AgLu2AsSe2 (space group I-4m2) by PBEsol => elastic Debye temperature 108.8 K
KHI2 (space group I4/mcm) by HSE06 => computed smallest direct gap 4.698 eV, hole mass (harmonic mean over directions) 0.793 m_e, shear modulus (Hill average) 4.79 GPa, Young's modulus (Hill average) 12.23 GPa, elastic constant C11 18.33 GPa, elastic constant C12 10.68 GPa
MgZn5S2Te4 (space group Cm) by r2SCAN+rVV10 (remark: doubtful) => hole mass (harmonic mean over directions) 0.296 m_e
MgCdZn4Se2Te4 (space group C222), [100]–[010] shear strain: +1.2% by PBEsol => energy relative to the unstrained cell 0.302 meV/atom, shear stress 0.289 GPa
Na2MnSnTe4 (space group P-4) by PBEsol => net moment 0.0 μB per atom
BeMg3S4 (space group P-43m) by r2SCAN => highest zone-centre vibration of the computed cell 464.0 cm⁻¹
ordered Hf0.5Zr0.5MoGe (space group I4mm) by HSE06 (remark: without LO-TO splitting) => top optical phonon 269 cm⁻¹
YPb2SbO6 (space group C2/m), [001]–[010] shear strain: +3% by PBEsol => lowest optical phonon at the zone centre (negative if imaginary) -34.66 cm⁻¹